DFT results

Compound	Symmetry	System	Functional	Result
Zr	P63/mmc	V on Zr's site at the prismatic ⟨a⟩ edge dislocation, Burgers vector 1/3⟨11-20⟩, line along [0001], glide plane (1-100), one defect per 10.2 Å of line	DFT-PBEsol	nearest-neighbor distance of V at the dislocation core 2.74 angstrom; net charge of V at the dislocation core from Löwdin population analysis 0.30 e; separation between the most favourable binding site and the centre of the dislocation core 1.9 angstrom; percentage excess in Voronoi volume at its preferred site in the pristine core -4.2 %
SiC	P63mc	V on Si's site at the C core of the Frank partial of vacancy type, 4H polytype, Burgers vector 1/4[0001], line along ⟨11-20⟩, fault plane (0001), lowest core structure found, one defect per 12.3 Å of line	DFT-r2SCAN	d<sub>NN</sub>(V) at the dislocation core, q = 0 1.92 angstrom; q_Löwdin(V) at the dislocation core, defect charge q = 0 1.09 e; Hirshfeld magnetic moment of V at the dislocation core in charge state 0 1.03 μB; distance of the lowest-energy site from the dislocation core centre, charge state 0 2.4 angstrom; excess Voronoi volume of its most stable site in the clean dislocation core, for charge state 0 10.4 %